[PET-MAD-S 1.6 (machine-learned potential)] B2 RuAl [Pm-3m], +1.5% shear strain between [001] and [110]: lowest optical phonon frequency at Γ (imaginary shown as negative) = 310.1 cm^-1
[GGA-PBEsol] As3Ga2In2Sb [P3m1, trigonal], biaxial ε_∥ = -0.5%, (0001) plane: lowest optical phonon frequency at Γ (imaginary shown as negative) = 27.12 cm^-1
[r²SCAN] Au4CaP2 [R-3m, rhombohedral]: lowest optical phonon frequency at Γ (imaginary shown as negative) = -81.26 cm^-1
[r²SCAN] α-hexacelsian (barium aluminosilicate): lowest optical phonon frequency at Γ (imaginary shown as negative) = 85.58 cm^-1
[r²SCAN] strontium indate [Pnma, orthorhombic]: lowest optical phonon frequency at Γ (imaginary shown as negative) = 71.23 cm^-1
[r²SCAN] zinc aluminate [Imma, orthorhombic]: lowest optical phonon frequency at Γ (imaginary shown as negative) = 120.1 cm^-1, lattice thermal conductivity at 300 K, averaged over x, y and z = 17.77 W/m-K, direction-averaged lattice contribution to the thermal conductivity at 300 K with every element isotopically pure = 18.24 W/m-K; vs experiment: ZnAl2O4 (Fd-3m): thermal conductivity 27.3 W/(m K) (ceramic, 97.0% dense, xenon flash)
[MACE-MPA-0 (machine-learned potential)] BeK2O2 [I4/mmm, tetragonal]: lowest optical phonon frequency at Γ (imaginary shown as negative) = 74.17 cm^-1
[PET-MAD-S 1.6+D3(BJ) (machine-learned potential)] At4Cd4Cl3F [I-42m, tetragonal]: lowest optical phonon frequency at Γ (imaginary shown as negative) = -72.56 cm^-1